Calculated properties

[HSE06] orthorhombic RaBiO2Cl [Cmcm]: theoretical Eg^dir = 4.19 eV
[HSE06+D3] monoclinic KC6O3NH4 [P21/c]: theoretical Eg^dir = 2.78 eV, crystal density = 1.77 g/cm³, E_compound − E_competing phases = 441 meV atom⁻¹
[r²SCAN+rVV10] RbAuTe [Pmma]: theoretical Eg^dir = 1.17 eV
[HSE06] orthorhombic BaZnOSe [Cmcm]: theoretical Eg^dir = 3.06 eV
[r²SCANh] sulvanite Cu3VS4 [P-43m]: theoretical Eg^dir = 2.20 eV, crystal density = 3.91 g/cm³, E_compound − E_competing phases = -114 meV atom⁻¹ [lab value: density = 4 g/cm³ (sulvanite, specific gravity)]
[HSE06] tetragonal Cd3BeS4 [I-42m]: theoretical Eg^dir = 2.71 eV
[HSE06] sulvanite-type Cu3TaSe4: theoretical Eg^dir = 2.98 eV
[HSE06] Sr(N3)2 [Fddd]: theoretical Eg^dir = 5.00 eV
[HSE06] ADP (NH6PO4) [I-42d]: theoretical Eg^dir = 7.51 eV [lab value: optical gap = 6.8 eV (approximate one-photon absorption edge)]
[HSE06] Ca4NH5 [P-3m1]: theoretical Eg^dir = 1.34 eV
[HSE06] huntite CaMg3(CO3)4: theoretical Eg^dir = 7.04 eV
[HSE06] CuPt-ordered GaAlAs2 [R3m]: theoretical Eg^dir = 1.72 eV, theoretical band-gap energy (incl. SOC) = 1.61 eV